Ca2CoSn8 (P4/mmm) by DFT (r2SCAN) → net moment 0.00 μB per atom